Simulation summary

With DFT-r2SCAN, we obtain for an In atom (bonded to 5 O; to 6 O without the defect; 3.99 Å from the defect) at interstitial H (charge -1; as a hydroxyl; nearest metals Ga at 2.6 Å, In at 2.6 Å, In at 2.6 Å, Ga at 3.1 Å and In at 3.2 Å) in amorphous ternary oxide containing indium and gallium in a mole ratio of 1 to 1 (remark: such values missed their lab check, which had only other elements; a learned potential made the glass; it may ionize in a larger cell; metals trap two of the electrons, and in HSE06 such forms are almost never as stable as charge +1; includes a lasting rearrangement of the glass) a C_Q (e²qQ/h) of ¹¹⁵In of 292 MHz and an asymmetry parameter η of the electric field gradient tensor of 0.56.
Calculations on W interstitial within a freestanding 2H-MoS2 monolayer with r2SCAN+rVV10+SOC (remark: the same atoms are lower as another defect; such values missed their lab check) yield an E(0/+1) - E_VBM of 0.15 eV, an E_CBM - E(0/+1) of 1.58 eV, a vacuum-aligned ε(+1/0) of -5.98 eV, an E(-1/0) - E_VBM of 2.03 eV, an E_CBM - E(-1/0) of -0.31 eV and a vacuum-aligned ε(0/-1) of -4.09 eV.
With DFT-HSE06, we obtain for Hg on Si's site in β-Si3N4 in P63/m (charge 0, spin 1, about Cs symmetry, nucleus: N with 3 Si at 1.72 to 1.73 Å, 4.79 Å from the atom with the most spin, mean of 2 alike) a ¹⁴N A-tensor eigenvalue of smallest magnitude of 0.64 MHz, an intermediate-magnitude principal value of the ¹⁴N hyperfine tensor of 0.68 MHz, a largest-magnitude principal value of the ¹⁴N hyperfine tensor of 5.77 MHz and a core contribution to A_iso(¹⁴N) of -1.61 MHz.
With r2SCAN+rVV10 on rev-vdW-DF2 geometries, we obtain for an ordered monolayer of the aminosilane C8H21NSi (O-H* + R-SiMe2(NMe2) → O-SiMe2R* + HNMe2, R = butyl) on Si(111), with one OH on each top Si atom (remark: not checked against measurements; a small difference, which magnifies errors) a ΔE per added molecule (2.23 → 2.61 molecules/nm², ΔE < 0 favorable) of -1.0 eV and a ΔE per added molecule (2.61 → 3.13 molecules/nm², ΔE < 0 favorable) of 0.9 eV.